crystal	space group	theory	result	experimental value
Sb2S3	Fddd	mBEEF	onset of strong absorption (10 per μm) 1.137 eV; reflectance at 589 nm 39.90 %; refractive index at 589 nm 4.082; extinction coefficient at 589 nm 1.160; refractive index at 193 nm 0.940; extinction coefficient at 193 nm 1.707	Sb2S3 (Pnma): refractive index 3.308 (at 1550 nm, crystalline state, ellipsometry)
Mg2TeO5	Cmcm	r2SCAN	mean electron effective mass 0.46 m_e	-